Simulation summary

Calculations on Ta6CrRu (space group I4/mmm) with DFT (r2SCAN) yield a volume-normalized absorption cross section of a small nanosphere in water (400–700 nm) of 12 μm²/μm³ and a volume-normalized absorption cross section of a small nanosphere in water (700–1350 nm) of 4.3 μm²/μm³.